Computed values

| Formula | Symmetry | Method | Atomic volume [Å³ per atom] |
|---|---|---|---|
| C$_4$Nb$_2$VW | P3m1, no. 156 | r²SCAN | 10.7 |